Calculated properties

TaAs (I41md) / DFT-r2SCAN / shear modulus (Hill average): 102.2 GPa / Young's modulus (Hill average): 259.6 GPa / elastic constant C11: 312.7 GPa / elastic constant C12: 158.2 GPa / elastic constant C13: 126.0 GPa / elastic constant C33: 261.4 GPa